DFT results

r2SCAN with HSE06 band edges predicts that NiTi on amorphous HfO2 (remark: a learned potential made the glass; doubtful) has a φBp of 4.251 eV.

r2SCAN with hybrid band edges predicts that the amorphous Si0.6Zn0.4O1.6–GaN interface (remark: a learned potential made the glass) has a hole tunneling barrier of 1.56 eV.

r2SCAN with hybrid band edges predicts that the amorphous Si0.8Ti0.2O1.71N0.19–4H-SiC interface (remark: a learned potential made the glass) has a hole tunneling barrier of 2.382 eV.

r2SCAN with HSE06 band edges gives amorphous ZrO2 with a crystalline W3ZrC4 overlayer, interfacial oxygen 4.5 nm⁻² (remark: a learned potential made the glass; doubtful) a φBp of 3.897 eV.